DFT (LDA) run on osmium(IV) sulfide (OsS₂) (P4₂/mnm) finished: DOS within ~0.2 eV of EF = 0.278 states/eV per atom
DFT-PBEsol run on Ni₃Pb₂Se₂ shandite finished: DOS within ~0.2 eV of EF = 0.620 states/eV per atom, shear modulus (VRH average) = 27.56 GPa, modulus of elasticity (Hill average) = 73.24 GPa, C11 = 97.36 GPa, C12 = 57.30 GPa, C13 = 54.18 GPa